[CCSD(T)//ωB97X-D3(BJ)] the gas-phase protolysis MoOCl4 + N2H4 → MoO(NH2NH)Cl3 + HCl (remark: the same calculation in ωB97M-V missed its lab check on activation energies; its basis overbinds saddles with such heavy atoms, so the barrier is probably too low): Δ‡H at 298 K (singlet PES, referenced to separated reactants) = -43.4 kJ/mol
[rev-vdW-DF2//PBE0-D3(BJ)] gas-phase reaction AlH2(EtCp) → AlH + cyclo[C(CH2CH3)CHCH2CHCH] (remark: the same calculation in ωB97M-V missed its lab check on main-group barriers; the saddle lies below the separated products; a bond opens before this saddle, over an unknown barrier): enthalpy barrier at 298 K for one step = 167.1 kJ/mol
[ωB97M-V//PBE0-D3(BJ)] the gas-phase reaction AgEt → AgH + C2H4 (remark: not checked against measurements): one-step enthalpic barrier at 298 K = 210.8 kJ/mol, ΔG‡ (298 K, 1 bar), one step = 213 kJ/mol, ΔG‡ (500 K, 1 bar), one step = 214 kJ/mol, ΔG‡ (700 K, 1 bar), one step = 215 kJ/mol
[ωB97M-V//ωB97X-D3(BJ)] addition reaction MoO₂I₂ + NH₃ → MoO(NH₂)(OH)I₂ in the gas phase (remark: not checked against measurements): Δ‡H at 298 K (singlet PES, referenced to separated reactants) = 98.0 kJ/mol
[ωB97M(2)//PBE0-D3(BJ)] gas-phase reaction SnCl3(OtBu) → SnCl3(OH) + Me2C=CH2 (remark: not checked against measurements): one-step enthalpic barrier at 298 K = 211.5 kJ/mol
[CCSD(T)//PBE0-D3(BJ)] gas-phase reaction AlH2(Me-amd) → AlH + HMe-amd, HMe-amd: N,N'-dimethylacetamidine, Me-amd: N,N'-dimethylacetamidinate (remark: the same calculation in ωB97M-V missed its lab check on main-group barriers; the saddle lies below the separated products; a bond opens before this saddle, over an unknown barrier): enthalpy barrier at 298 K for one step = 265.6 kJ/mol
[r2SCAN-D4//PBE0-D3(BJ)] the gas-phase reaction BiH2(NH2) → BiH + NH3 (remark: not checked against measurements; the products need a change of spin): one-step enthalpic barrier at 298 K = 144.3 kJ/mol
[PW6B95-D3(BJ)//ωB97X-D3(BJ)] the gas-phase reaction SiCl3(CH2CH2CH3) + SiH(OSiH3)3 → SiHCl2(CH2CH2CH3) + SiCl(OSiH3)3, second reactant: a molecular model of a hydride; surface modeled: silica (remark: not checked against measurements): Δ‡H at 298 K (singlet PES, referenced to separated reactants) = 152.7 kJ/mol